InGaTe2, sheet, two layers, parallel, Te over Te; PBE+D3(BJ) (remark: doubtful); VBM depth below vacuum 5.1 eV
AlGaSbAs (space group Cm), 4/4 superlattice; PBEsol; density 4.729 g/cm3; ⟨d<sub>NN</sub>⟩ 2.528 Å; lattice parameter a 13.82 Å; lattice constant b 4.185 Å; unit cell dimension c 14.47 Å; lattice parameter β (conventional cell) 100.2 degrees
Fe2CoNiB4 (space group Pm), 1 + 1 superlattice; SevenNet-0 (machine-learned potential); formation energy per atom -0.4 eV/atom
BSb, 2D form, bilayer, parallel stacking, Sb over B; LDA; computed E<sub>gap</sub> 0.2 eV
MoTe<sub>2</sub>, 2D form, bilayer, parallel stacking, Te over Te; r2SCAN; EA 3.8 eV
TiZrSr<sub>2</sub>O<sub>6</sub> (space group P4/mmm), 2/2 superlattice; PBEsol; electron effective mass 0.64 m_0
RbCsO<sub>2</sub> (space group Pmmn), 3/3 superlattice; PBEsol; average distance from Cs to its 6 nearest neighbors 2.948 Å
Pd<sub>4</sub>SiGe<sub>3</sub> (space group Pm); PET-OMat-S (machine-learned potential); average volume per atom 16 Å^3/atom
PtNiSi2 (space group Pmn21); r2SCAN (remark: doubtful: the average over energy may be far from the value at the Fermi level itself, and can even change the other way); D(E) averaged from about 0.4 eV below to about 0.4 eV above E<sub>F</sub> 0.272 states/eV per atom
SnTiO<sub>4</sub> (space group Cmmm), 1/1 superlattice; PBEsol+U; average volume per atom 11 Å^3/atom
Zn4TeSSe2 (space group P3m1, no. 156), superlattice, 2/2 stacking; LDA; electron effective mass 0.11 m_0
AlScB<sub>2</sub>N<sub>4</sub> (space group P3m1), 3/3 superlattice; PBEsol; average volume per atom 9 Å^3/atom
Zn<sub>4</sub>S<sub>2</sub>TeSe (space group P-4m2), 1/1 superlattice; PET-OMat-S (machine-learned potential); K<sub>0</sub> 57 GPa
Co<sub>2</sub>CaSrO<sub>4</sub> (space group P4/mmm), 2/2 superlattice; WC; D(E) averaged from about 0.4 eV below to about 0.4 eV above E<sub>F</sub> 0.644 states/eV per atom; degree of spin polarisation around E<sub>F</sub> -74.22 %; maximum site-projected spin moment 1.821 μB
Ni2PtRuGe4 (space group Pm); revPBE; average volume per atom 16 Å^3/atom
Al<sub>2</sub>GaInAs<sub>3</sub>Sb (space group P1), 1/1 superlattice; PBEsol; electron effective mass 0.06 m_0